{"compound": "cubic perovskite lead metastannate", "space_group": "Pm-3m", "method": "PBE", "mean electron effective mass [electron masses]": 0.23}